Crystal & Symmetry & System & Theory & Formation energy [eV per atom] \\
\hline
Ag2HfVO5 & Pna21 & - & r2SCAN+U & -2.11 \\
Bi2PtO6 & C2/c & - & r2SCAN+rVV10 & -0.98 \\
CaHfO & P3m1 & no spin & r2SCAN & -2.08 \\
Fe21Al8O40 & P1 & - & r2SCAN+U & -2.10 \\
Cu2SnTaTe5 & P-1 & - & r2SCAN+rVV10 & -0.22 \\
WOs & Pm-3m & - & r2SCAN & 0.45 \\
NiZnP2 & P-3m1 & - & r2SCAN & -0.20 \\
BaRu2O5 & P-6m2 & - & r2SCAN & -1.69 \\
MgNi5As4 & Amm2 & - & r2SCAN+rVV10 & -0.30 \\
YMg2O2(PO4) & C2 & - & r2SCAN+rVV10 & -3.12 \\
CuGeP & Cc & - & r2SCAN+rVV10 & 0.01 \\
Y2PtP2S & Pmm2 & spin-unpolarized & r2SCAN+rVV10 & -1.56 \\
Zn3NiTe5 & P1 & - & r2SCAN+rVV10 & -0.23 \\
HfMo2O6 & P21/c & - & r2SCAN & -2.66 \\
Ge5OSe4 & P-3 & - & r2SCAN+rVV10 & -0.38 \\
BiMg2Se3F & R-3 & - & r2SCAN+rVV10 & -1.57 \\